PBEsol on rescaled r2SCAN geometries run on Ta (tantalum metal) (#136), S at a vacancy trap site, the lowest of the inequivalent Ta sites, vacancies in equilibrium, under 1 bar each of H2S and H2, if no compound forms (remark: not checked against measurements; beyond the dilute limit, so only a formal value) finished: log10 of the equilibrium concentration of dissolved S in atoms per host atom at 100 °C = 6.0, log10 of the equilibrium concentration of dissolved S in atoms per host atom at 400 °C = 1.9, log10 of the equilibrium concentration of dissolved S in atoms per host atom at 800 °C = 0.2
r2SCAN on rescaled RPBE geometries run on Ni (nickel) (#225), S at a vacancy trap site, ferromagnetic, vacancies in equilibrium, under 1 bar each of H2S and H2, if no compound forms (remark: not checked against measurements; this functional tends to overestimate metals' moments) finished: log10 of the equilibrium concentration of dissolved S in atoms per host atom at 100 °C = -11.1, log10 of the equilibrium concentration of dissolved S in atoms per host atom at 400 °C = -6.4, log10 of the equilibrium concentration of dissolved S in atoms per host atom at 800 °C = -4.1